Simulation summary

bare W(110), reaction ZrCp(NMe2)3 → C11H22N3Zr* + H* (by C-H scission; ZrCp(NMe2)3 = (cyclopentadienyl)tris(dimethylamido)zirconium) at a full inhibitor layer of butanethiol (bound by BuSH → C4H9S* + ½ H2; 6.1 per nm²), less one molecule per cell,, 1.48 nm² cell / r2SCAN+rVV10 (remark: not checked against measurements; from a constrained structure, not a true saddle; the reference layer relaxed to a lower form) / transition-state energy (relative to the separated reactants) 4.28 eV / activation barrier (from the adsorbed state) 4.92 eV / shift of the transition-state energy by the inhibitor (inhibited less uninhibited surface, each at its best site) 7.80 eV
bare copper(111), reaction [C2H3O2]* + HfI4 → I* + [C2H3O2]HfI3* at a full inhibitor layer of acetic acid (bound by AcOH → C2H3O2* + ½ H2; 6.7 per nm²), cell footprint 1.48 nm² / r2SCAN+rVV10 (remark: not checked against measurements; the top may be a constrained point on the way into the layer) / transition-state energy (relative to the separated reactants) -0.24 eV
amorphous HfO2 with 6.7 OH per nm², reaction [C8H17O3P]* + HfCl4 → Cl* + [C8H17O3P]HfCl3* at a full inhibitor layer of octylphosphonic acid (bound by OctPO3H2 + OH* → PC8H17O3* + H* + H2O; 5.0 per nm²), 1.19 nm² cell / ωB97M-V//r2SCAN+rVV10 (remark: not checked against measurements; one patch of a glass that a learned potential made; the reference layer relaxed to a lower form; the top may be a constrained point on the way into the layer) / transition-state energy (relative to the separated reactants) 0.86 eV / activation barrier (from the adsorbed state) 1.27 eV
bare ruthenium(0001), reaction C3H8ClSi* + H2O → SiMe3Cl + OH* at a full inhibitor layer of chlorotrimethylsilane (bound by SiMe3Cl → SiC3H8Cl* + ½ H2; 2.5 per nm²), cell footprint 1.57 nm² / optB88-vdW//r2SCAN+rVV10 (remark: r2SCAN+rVV10 missed its lab check on layers' densities and losses; a barrierless path may exist; a higher saddle may lie on the way; other bonds change too; some of the layer's molecules broke further as it was packed) / transition-state energy (relative to the separated reactants) 0.00 eV / largest barrier from a minimum on the path itself 0.71 eV
amorphous SiO2 with 4.1 OH per nm², reaction Co(CO)3(NO) → Co(CO)2(NO)* + CO at a full inhibitor layer of (dimethylamino)trimethylsilane (bound by SiMe3(NMe2) + H* → SiC3H9* + C2H7N; 2.8 per nm²), less one molecule per cell,, 1.45 nm² cell / r2SCAN+rVV10 (remark: not checked against measurements; from a constrained structure, not a true saddle; one patch of a glass that a learned potential made; the slab has a lower form) / transition-state energy (relative to the separated reactants) 1.12 eV / activation barrier (from the adsorbed state) 1.73 eV / shift of the transition-state energy by the inhibitor (inhibited less uninhibited surface, each at its best site) 0.23 eV
clean TiN(100) surface, reaction [C6H5O3P]H* + Ru(EtCp)2 → [C6H5O3P]Ru(EtCp)* + EtCpH (Ru(EtCp)2 = bis(ethylcyclopentadienyl)ruthenium) at a full inhibitor layer of phenylphosphonic acid (bound by PhPO3H2 → PC6H6O3* + ½ H2; 4.5 per nm²), cell footprint 1.78 nm² / r2SCAN+rVV10 (remark: not checked against measurements; from a constrained structure, not a true saddle) / transition-state energy (relative to the separated reactants) 6.44 eV